Simulation summary

Q: What does GFN1-xTB (tight binding) give for In2PAs (P3m1) (uniaxial [0001] strain of -1.5%)?
A: The lowest optical phonon at the zone centre (negative if imaginary) is 28.46 cm⁻¹.

Q: What does PBEsol give for La3CoAl2O9 (P4/mmm)?
A: The energy of formation is -3.1 eV per atom.